Formula, Symmetry, Functional, E_f [eV/atom]
Ti6GaSn, P-6m2, DFT-PBE, -0.30